Relaxed structures from a DFT study of SiHCl3 adsorbed on Si-terminated tetragonal MoSi2(112) precovered with 5.6 I per nm²

They can include metastable forms and reference structures, such as a clean host or a free molecule. Learned potentials proposed many of the starting structures, and made any amorphous part.

A slab (Cl3HI7Mo24Si61), relaxed in rev-vdW-DF2 with the first 48 atoms held:
96
Lattice="12.8556 0 0 -3.222 9.6417 0 0 0 30" pbc="T T F"
Si 3.178 3.18 6
Si 9.606 3.18 6
Si -0.039 6.394 6
Si 6.389 6.394 6
Si 3.172 9.608 6
Si 9.6 9.608 6
Si 5.609 2.397 6.673
Si 12.036 2.397 6.673
Si 2.392 5.611 6.673
Si 8.82 5.611 6.673
Si -0.825 8.825 6.673
Si 5.603 8.825 6.673
Mo 1.581 1.583 7.321
Mo 8.009 1.583 7.321
Mo 4.793 4.797 7.321
Mo 11.22 4.797 7.321
Mo 1.576 8.011 7.321
Mo 8.004 8.011 7.321
Si 3.982 0.769 7.968
Si 10.41 0.769 7.968
Si 0.765 3.983 7.968
Si 7.193 3.983 7.968
Si 3.977 7.197 7.968
Si 10.404 7.197 7.968
Si 3.196 3.199 8.641
Si 9.624 3.199 8.641
Si -0.02 6.413 8.641
Si 6.407 6.413 8.641
Si 3.191 9.627 8.641
Si 9.619 9.627 8.641
Mo 5.597 2.385 9.289
Mo 12.024 2.385 9.289
Mo 2.38 5.599 9.289
Mo 8.808 5.599 9.289
Mo -0.836 8.813 9.289
Mo 5.591 8.813 9.289
Si 1.57 1.571 9.937
Si 7.997 1.571 9.937
Si 4.781 4.785 9.937
Si 11.209 4.785 9.937
Si 1.564 7.999 9.937
Si 7.992 7.999 9.937
Si 4 0.787 10.609
Si 10.428 0.787 10.609
Si 0.784 4.001 10.609
Si 7.212 4.001 10.609
Si 3.995 7.215 10.609
Si 10.423 7.215 10.609
Mo 9.625 3.187 11.241
Mo 3.196 3.202 11.263
Mo -0.028 6.391 11.27
Mo 6.409 6.415 11.263
Mo 3.162 9.631 11.251
Mo 9.621 9.626 11.253
Si 5.622 2.392 11.876
Si 11.976 2.448 11.884
Si 2.394 5.616 11.877
Si 8.825 5.602 11.875
Si -0.777 8.766 11.884
Si 5.603 8.826 11.87
Si 1.658 1.676 12.501
Si 7.998 7.998 12.491
Si 7.999 1.589 12.748
Si 4.802 4.831 12.799
Si 11.201 4.769 12.783
Si 1.558 8.012 12.771
Mo 7.24 4.008 13.113
Mo 4.001 7.246 13.122
Mo 4.02 0.824 13.241
Mo 10.449 0.75 13.17
Mo 0.813 4.021 13.237
Mo 10.39 7.232 13.179
Si 6.37 0 13.811
Si 9.615 3.063 13.878
Si 3.184 3.27 13.851
Si -0.128 6.444 13.886
Si 6.383 6.397 13.883
Si -0.215 1.596 14.079
Si -1.639 9.445 14.064
Si 2.25 5.968 14.445
Si 5.523 2.744 14.465
Si 9.086 5.377 14.477
Si 5.43 9.078 14.49
Si 8.765 8.778 14.608
I 3.258 0.116 15.985
I 0.109 3.265 15.998
I 2.397 6.065 16.941
I 5.545 2.969 16.959
I 9.266 5.005 16.964
I 5.008 9.309 16.956
I 8.853 8.872 17.098
Cl -0.92 7.285 19.076
Cl 1.633 9.403 19.487
Si 0.548 7.901 20.357
Cl 1.788 6.331 20.788
H -0.061 8.397 21.606

A slab (Cl3HI7Mo24Si61), relaxed in rev-vdW-DF2 with the first 48 atoms held:
96
Lattice="12.8556 0 0 -3.222 9.6417 0 0 0 30" pbc="T T F"
Si 3.178 3.18 6
Si 9.606 3.18 6
Si -0.039 6.394 6
Si 6.389 6.394 6
Si 3.172 9.608 6
Si 9.6 9.608 6
Si 5.609 2.397 6.673
Si 12.036 2.397 6.673
Si 2.392 5.611 6.673
Si 8.82 5.611 6.673
Si -0.825 8.825 6.673
Si 5.603 8.825 6.673
Mo 1.581 1.583 7.321
Mo 8.009 1.583 7.321
Mo 4.793 4.797 7.321
Mo 11.22 4.797 7.321
Mo 1.576 8.011 7.321
Mo 8.004 8.011 7.321
Si 3.982 0.769 7.968
Si 10.41 0.769 7.968
Si 0.765 3.983 7.968
Si 7.193 3.983 7.968
Si 3.977 7.197 7.968
Si 10.404 7.197 7.968
Si 3.196 3.199 8.641
Si 9.624 3.199 8.641
Si -0.02 6.413 8.641
Si 6.407 6.413 8.641
Si 3.191 9.627 8.641
Si 9.619 9.627 8.641
Mo 5.597 2.385 9.289
Mo 12.024 2.385 9.289
Mo 2.38 5.599 9.289
Mo 8.808 5.599 9.289
Mo -0.836 8.813 9.289
Mo 5.591 8.813 9.289
Si 1.57 1.571 9.937
Si 7.997 1.571 9.937
Si 4.781 4.785 9.937
Si 11.209 4.785 9.937
Si 1.564 7.999 9.937
Si 7.992 7.999 9.937
Si 4 0.787 10.609
Si 10.428 0.787 10.609
Si 0.784 4.001 10.609
Si 7.212 4.001 10.609
Si 3.995 7.215 10.609
Si 10.423 7.215 10.609
Mo -0.028 6.405 11.234
Mo 6.408 6.415 11.239
Mo 9.617 9.62 11.241
Mo 3.197 3.179 11.255
Mo 9.635 3.197 11.261
Mo 3.172 9.627 11.263
Si 5.604 2.397 11.868
Si 12.051 2.4 11.88
Si 2.359 5.62 11.889
Si 8.828 5.606 11.866
Si 5.627 8.83 11.858
Si -0.883 8.873 11.858
Si -1.6 4.816 12.646
Si 1.686 7.963 12.632
Si 4.808 4.79 12.739
Si 8.001 7.997 12.748
Si 1.566 1.562 12.773
Si 8.031 1.578 12.783
Mo 10.447 0.79 13.121
Mo 7.225 4.013 13.108
Mo 4.042 7.225 13.125
Mo 4.04 0.827 13.243
Mo 0.811 4.004 13.169
Mo 10.416 7.194 13.153
Si 3.218 3.151 13.813
Si 6.394 6.371 13.833
Si 9.64 3.18 13.856
Si 9.599 9.508 13.874
Si 3.231 9.562 13.85
Si -0.242 8.147 14.036
Si -0.604 2.232 14.475
Si 5.922 2.33 14.457
Si 2.737 5.454 14.462
Si 8.794 5.663 14.478
Si -0.333 5.848 14.505
Si 5.724 8.839 14.467
I 3.313 0.119 15.987
I 6.045 2.446 16.943
I 3.156 5.552 16.918
I 8.314 5.862 16.929
I 5.654 8.985 16.95
I -0.513 1.874 16.959
I -0.742 5.832 16.967
H 2.694 2.599 18.105
Si 2.585 2.283 19.54
Cl 2.285 0.267 19.767
Cl 1.022 3.308 20.369
Cl 4.314 2.822 20.496

A slab (Cl3HI7Mo24Si61), relaxed in rev-vdW-DF2 with the first 48 atoms held:
96
Lattice="12.8556 0 0 -3.222 9.6417 0 0 0 30" pbc="T T F"
Si 3.178 3.18 6
Si 9.606 3.18 6
Si -0.039 6.394 6
Si 6.389 6.394 6
Si 3.172 9.608 6
Si 9.6 9.608 6
Si 5.609 2.397 6.673
Si 12.036 2.397 6.673
Si 2.392 5.611 6.673
Si 8.82 5.611 6.673
Si -0.825 8.825 6.673
Si 5.603 8.825 6.673
Mo 1.581 1.583 7.321
Mo 8.009 1.583 7.321
Mo 4.793 4.797 7.321
Mo 11.22 4.797 7.321
Mo 1.576 8.011 7.321
Mo 8.004 8.011 7.321
Si 3.982 0.769 7.968
Si 10.41 0.769 7.968
Si 0.765 3.983 7.968
Si 7.193 3.983 7.968
Si 3.977 7.197 7.968
Si 10.404 7.197 7.968
Si 3.196 3.199 8.641
Si 9.624 3.199 8.641
Si -0.02 6.413 8.641
Si 6.407 6.413 8.641
Si 3.191 9.627 8.641
Si 9.619 9.627 8.641
Mo 5.597 2.385 9.289
Mo 12.024 2.385 9.289
Mo 2.38 5.599 9.289
Mo 8.808 5.599 9.289
Mo -0.836 8.813 9.289
Mo 5.591 8.813 9.289
Si 1.57 1.571 9.937
Si 7.997 1.571 9.937
Si 4.781 4.785 9.937
Si 11.209 4.785 9.937
Si 1.564 7.999 9.937
Si 7.992 7.999 9.937
Si 4 0.787 10.609
Si 10.428 0.787 10.609
Si 0.784 4.001 10.609
Si 7.212 4.001 10.609
Si 3.995 7.215 10.609
Si 10.423 7.215 10.609
Mo 3.187 9.62 11.242
Mo 9.617 9.63 11.25
Mo 3.198 3.2 11.264
Mo 9.627 3.204 11.255
Mo -0.014 6.402 11.292
Mo 6.401 6.403 11.257
Si 5.615 2.394 11.873
Si 12.039 2.412 11.869
Si 8.825 5.607 11.862
Si -0.818 8.843 11.866
Si 5.602 8.837 11.857
Si 2.382 5.601 11.984
Si 4.856 4.772 12.589
Si 1.569 1.591 12.697
Si 1.625 8.042 12.722
Si 7.978 8.005 12.732
Si 8.008 1.562 12.75
Si 11.209 4.798 12.766
Mo 4.013 0.822 13.134
Mo 10.434 0.792 13.12
Mo 7.237 3.998 13.144
Mo 4.058 7.228 13.144
Mo 10.384 7.241 13.11
Mo 0.77 3.941 13.179
Si 9.611 3.148 13.844
Si -0.185 6.716 13.803
Si 3.213 9.535 13.849
Si 9.566 9.583 13.83
Si 3.176 3.148 13.863
Si 6.42 6.345 13.853
Si 5.89 2.217 14.48
Si -0.759 2.315 14.476
Si 8.914 5.625 14.466
Si 5.829 8.752 14.463
Si -0.948 9.097 14.497
Si 3.562 5.393 14.724
I 0.683 5.349 15.738
I 6.046 1.711 16.941
I 6.016 8.758 16.942
I 12.076 2.162 16.986
I 9.004 5.605 16.96
I -0.869 8.97 16.991
I 4.301 5.147 17.096
H 8.973 2.502 18.293
Si 8.792 2.563 19.753
Cl 7.384 3.969 20.24
Cl 8.177 0.737 20.45
Cl 10.569 3.062 20.64

A slab (Cl3HI7Mo24Si61), relaxed in rev-vdW-DF2 with the first 48 atoms held:
96
Lattice="12.8556 0 0 -3.222 9.6417 0 0 0 30" pbc="T T F"
Si 3.178 3.18 6
Si 9.606 3.18 6
Si -0.039 6.394 6
Si 6.389 6.394 6
Si 3.172 9.608 6
Si 9.6 9.608 6
Si 5.609 2.397 6.673
Si 12.036 2.397 6.673
Si 2.392 5.611 6.673
Si 8.82 5.611 6.673
Si -0.825 8.825 6.673
Si 5.603 8.825 6.673
Mo 1.581 1.583 7.321
Mo 8.009 1.583 7.321
Mo 4.793 4.797 7.321
Mo 11.22 4.797 7.321
Mo 1.576 8.011 7.321
Mo 8.004 8.011 7.321
Si 3.982 0.769 7.968
Si 10.41 0.769 7.968
Si 0.765 3.983 7.968
Si 7.193 3.983 7.968
Si 3.977 7.197 7.968
Si 10.404 7.197 7.968
Si 3.196 3.199 8.641
Si 9.624 3.199 8.641
Si -0.02 6.413 8.641
Si 6.407 6.413 8.641
Si 3.191 9.627 8.641
Si 9.619 9.627 8.641
Mo 5.597 2.385 9.289
Mo 12.024 2.385 9.289
Mo 2.38 5.599 9.289
Mo 8.808 5.599 9.289
Mo -0.836 8.813 9.289
Mo 5.591 8.813 9.289
Si 1.57 1.571 9.937
Si 7.997 1.571 9.937
Si 4.781 4.785 9.937
Si 11.209 4.785 9.937
Si 1.564 7.999 9.937
Si 7.992 7.999 9.937
Si 4 0.787 10.609
Si 10.428 0.787 10.609
Si 0.784 4.001 10.609
Si 7.212 4.001 10.609
Si 3.995 7.215 10.609
Si 10.423 7.215 10.609
Mo 3.197 3.201 11.24
Mo 9.616 3.192 11.234
Mo 6.405 6.406 11.242
Mo 9.62 9.606 11.249
Mo -0.039 6.413 11.263
Mo 3.202 9.625 11.261
Si 5.617 2.392 11.867
Si 12.005 2.405 11.893
Si 2.415 5.616 11.861
Si 8.761 5.66 11.857
Si -0.829 8.826 11.867
Si 5.617 8.828 11.882
Si 8.045 1.602 12.647
Si -1.524 4.75 12.63
Si 1.597 1.576 12.738
Si 4.79 4.783 12.748
Si 1.598 8.005 12.781
Si 7.987 7.992 12.766
Mo 4.014 0.798 13.108
Mo 0.83 4.01 13.129
Mo 4.013 7.218 13.125
Mo 10.457 0.789 13.166
Mo 7.206 3.981 13.152
Mo -2.394 7.258 13.239
Si 3.183 3.154 13.834
Si 9.64 9.58 13.804
Si 0.019 6.344 13.851
Si 6.387 6.293 13.875
Si 3.206 9.607 13.857
Si 9.402 4.937 14.033
Si -0.46 2.233 14.477
Si 5.587 2.443 14.478
Si 9.32 2.637 14.499
Si 2.518 5.616 14.472
Si -0.501 8.746 14.455
Si 5.829 8.657 14.48
I 9.699 6.585 15.966
I -0.075 2.154 16.941
I 5.113 2.629 16.933
I -0.347 8.829 16.944
I 8.906 2.653 16.957
I 2.435 5.722 16.957
I 5.971 8.328 16.966
H 10.029 7.885 19.297
Cl -1.457 5.336 19.357
Cl 8.089 5.75 19.486
Si 9.896 6.579 19.975
Cl 10.004 6.838 21.997

A slab (Cl3HI7Mo24Si61), relaxed in rev-vdW-DF2 with the first 48 atoms held:
96
Lattice="12.8556 0 0 -3.222 9.6417 0 0 0 30" pbc="T T F"
Si 3.178 3.18 6
Si 9.606 3.18 6
Si -0.039 6.394 6
Si 6.389 6.394 6
Si 3.172 9.608 6
Si 9.6 9.608 6
Si 5.609 2.397 6.672
Si 12.036 2.397 6.672
Si 2.392 5.611 6.672
Si 8.82 5.611 6.672
Si -0.825 8.824 6.672
Si 5.603 8.824 6.672
Mo 1.581 1.583 7.32
Mo 8.009 1.583 7.32
Mo 4.793 4.797 7.32
Mo 11.22 4.797 7.32
Mo 1.576 8.01 7.32
Mo 8.004 8.01 7.32
Si 3.982 0.769 7.968
Si 10.41 0.769 7.968
Si 0.765 3.983 7.968
Si 7.193 3.983 7.968
Si 3.977 7.197 7.968
Si 10.404 7.197 7.968
Si 3.196 3.199 8.641
Si 9.624 3.199 8.641
Si -0.02 6.413 8.641
Si 6.407 6.413 8.641
Si 3.191 9.627 8.641
Si 9.619 9.627 8.641
Mo 5.597 2.385 9.289
Mo 12.024 2.385 9.289
Mo 2.38 5.599 9.289
Mo 8.808 5.599 9.289
Mo -0.836 8.813 9.289
Mo 5.591 8.813 9.289
Si 1.57 1.571 9.937
Si 7.997 1.571 9.937
Si 4.781 4.785 9.937
Si 11.209 4.785 9.937
Si 1.564 7.999 9.937
Si 7.992 7.999 9.937
Si 4 0.787 10.609
Si 10.428 0.787 10.609
Si 0.784 4.001 10.609
Si 7.212 4.001 10.609
Si 3.995 7.215 10.609
Si 10.423 7.215 10.609
Mo 3.186 9.619 11.242
Mo 3.198 3.199 11.262
Mo 9.627 3.204 11.254
Mo -0.014 6.403 11.293
Mo 6.401 6.403 11.256
Mo 9.617 9.631 11.25
Si 5.615 2.394 11.873
Si 12.039 2.412 11.869
Si 8.825 5.609 11.863
Si -0.818 8.844 11.866
Si 5.602 8.837 11.858
Si 2.382 5.601 11.983
Si 4.856 4.769 12.59
Si 1.569 1.592 12.697
Si 8.006 1.562 12.749
Si 1.627 8.042 12.72
Si 7.977 8.005 12.732
Si 11.209 4.799 12.764
Mo 4.014 0.822 13.137
Mo 10.433 0.792 13.121
Mo 7.239 3.998 13.139
Mo 4.059 7.227 13.144
Mo 10.383 7.242 13.112
Mo 0.771 3.942 13.179
Si 9.611 3.148 13.841
Si -0.186 6.721 13.803
Si 9.563 9.586 13.83
Si 3.176 3.145 13.861
Si 6.423 6.341 13.853
Si 3.215 9.532 13.851
Si 5.914 2.211 14.482
Si -0.767 2.322 14.478
Si 8.926 5.613 14.472
Si 5.839 8.742 14.464
Si -0.955 9.106 14.493
Si 3.556 5.387 14.715
I 0.678 5.353 15.734
I 6.216 1.765 16.941
I 6.051 8.689 16.944
I 12.034 2.176 16.989
I 9.036 5.526 16.967
I -0.872 9.001 16.986
I 4.273 5.09 17.085
Cl 2.394 8.12 19.128
Cl 0.222 5.605 19.494
Si 1.693 6.697 20.412
Cl 3.219 5.449 20.959
H 1.135 7.341 21.616

A slab (I7Mo24Si60), relaxed in rev-vdW-DF2 with the first 48 atoms held:
91
Lattice="12.8556 0 0 -3.222 9.6417 0 0 0 30" pbc="T T F"
Si 3.178 3.18 6
Si 9.606 3.18 6
Si -0.039 6.394 6
Si 6.389 6.394 6
Si 3.172 9.608 6
Si 9.6 9.608 6
Si 5.609 2.397 6.673
Si 12.036 2.397 6.673
Si 2.392 5.611 6.673
Si 8.82 5.611 6.673
Si -0.825 8.825 6.673
Si 5.603 8.825 6.673
Mo 1.581 1.583 7.321
Mo 8.009 1.583 7.321
Mo 4.793 4.797 7.321
Mo 11.22 4.797 7.321
Mo 1.576 8.011 7.321
Mo 8.004 8.011 7.321
Si 3.982 0.769 7.968
Si 10.41 0.769 7.968
Si 0.765 3.983 7.968
Si 7.193 3.983 7.968
Si 3.977 7.197 7.968
Si 10.404 7.197 7.968
Si 3.196 3.199 8.641
Si 9.624 3.199 8.641
Si -0.02 6.413 8.641
Si 6.407 6.413 8.641
Si 3.191 9.627 8.641
Si 9.619 9.627 8.641
Mo 5.597 2.385 9.289
Mo 12.024 2.385 9.289
Mo 2.38 5.599 9.289
Mo 8.808 5.599 9.289
Mo -0.836 8.813 9.289
Mo 5.591 8.813 9.289
Si 1.57 1.571 9.937
Si 7.997 1.571 9.937
Si 4.781 4.785 9.937
Si 11.209 4.785 9.937
Si 1.564 7.999 9.937
Si 7.992 7.999 9.937
Si 4 0.787 10.609
Si 10.428 0.787 10.609
Si 0.784 4.001 10.609
Si 7.212 4.001 10.609
Si 3.995 7.215 10.609
Si 10.423 7.215 10.609
Mo 9.625 3.187 11.241
Mo 3.196 3.203 11.263
Mo -0.028 6.391 11.268
Mo 6.408 6.416 11.263
Mo 3.162 9.631 11.251
Mo 9.62 9.626 11.253
Si 5.622 2.392 11.877
Si 11.976 2.449 11.884
Si 2.393 5.616 11.879
Si 8.825 5.603 11.875
Si -0.777 8.767 11.883
Si 5.603 8.825 11.87
Si 1.657 1.677 12.501
Si 7.997 7.999 12.492
Si 7.999 1.59 12.749
Si 4.801 4.832 12.797
Si 11.199 4.768 12.783
Si 1.556 8.014 12.77
Mo 7.24 4.009 13.113
Mo 4 7.247 13.123
Mo 4.021 0.825 13.242
Mo 10.449 0.751 13.17
Mo 0.812 4.023 13.237
Mo 10.39 7.233 13.178
Si 6.369 0.002 13.81
Si 9.614 3.064 13.878
Si 3.181 3.272 13.851
Si -0.132 6.445 13.882
Si 6.381 6.397 13.883
Si -0.215 1.596 14.078
Si -1.639 9.446 14.062
Si 5.518 2.753 14.465
Si 9.087 5.377 14.477
Si 2.238 5.985 14.452
Si 5.427 9.082 14.489
Si 8.768 8.779 14.61
I 3.251 0.13 15.991
I 0.107 3.263 15.995
I 5.535 2.984 16.957
I 9.268 5.001 16.96
I 2.324 6.118 16.955
I 5.017 9.326 16.954
I 8.862 8.864 17.099
